| compound | space group | system | functional | remark | result |
|---|---|---|---|---|---|
| hexagonal WC | P-6m2 | +0.75% (11-20) biaxial strain | r²SCAN+SOC | - | N(E) within ~0.2 eV of E_F 0.129 states/eV per atom; energy relative to the unstrained structure 3.363 meV per atom; ⟨σ_∥⟩ (tension positive) 6.827 GPa |
| orthorhombic PdCuAuIn | Pmmm | - | DFT-LDA | - | N(E) within ~0.2 eV of E_F 0.372 states/eV per atom; average Fermi velocity 7.508 10⁵ m/s |
| NdAlH6 | R-3m | - | GGA-PBEsol | not the ground state | N(E) within ~0.2 eV of E_F 0.967 states/eV per atom; electron spin polarization in an energy window around E_F 100 %; largest atomic spin magnetic moment 2.851 Bohr magnetons |
| cubic Nb6AlSb | Pm-3 | same cell size and shape as Nb6AlGa | GGA-PBEsol | - | N(E) within ~0.2 eV of E_F 1.306 states/eV per atom |
| Hf4C3S | Cmmm | - | GGA-PBEsol | - | N(E) within ~0.2 eV of E_F 0.233 states/eV per atom; G_VRH 156.7 GPa; E_VRH 381.3 GPa; Poisson's ratio ν_H in the Hill approximation 0.217; longitudinal wave velocity of the polycrystalline aggregate 5.963 km s⁻¹; shear sound speed (polycrystalline) 3.586 km s⁻¹ |
| tetragonal ordered SrHg1.5Zn0.5Ga2 | P-4m2 | - | DFT-LDA | - | N(E) within ~0.2 eV of E_F 0.345 states/eV per atom |
| monoclinic La4IrRh3Au2 | Cm | uniaxial [100] strain of +2.25% | GGA-PBEsol | - | N(E) within ~0.2 eV of E_F 0.666 states/eV per atom; energy relative to the unstrained structure 2.459 meV per atom; σ_uniaxial (tensile > 0) 1.433 GPa |
| tetragonal CaNi2As2 | P4/nmm | - | BLYP | doubtful: the k-mesh, or the interpolation on it, may be too coarse | N(E) within ~0.2 eV of E_F 0.613 states/eV per atom |
| monoclinic Y2PdGe | P2_1/m | - | r2SCAN meta-GGA | - | N(E) within ~0.2 eV of E_F 0.255 states/eV per atom |
| tetragonal Ni3P2 | P-4m2 | uniaxial [100] strain of +2% | GGA-PBEsol | - | N(E) within ~0.2 eV of E_F 0.724 states/eV per atom; energy relative to the unstrained structure 1.030 meV per atom; σ_uniaxial (tensile > 0) 1.056 GPa |
| tetragonal RhNi3Cu4 | I4/mmm | external pressure of 5 GPa | r2SCAN meta-GGA | - | N(E) within ~0.2 eV of E_F 1.152 states/eV per atom; electron spin polarization in an energy window around E_F -69.70 %; largest atomic spin magnetic moment 0.691 Bohr magnetons |
| TaW3 | Immm | -3% biaxial strain in the (100) plane | WC | - | N(E) within ~0.2 eV of E_F 0.394 states/eV per atom; average Fermi velocity 7.995 10⁵ m/s |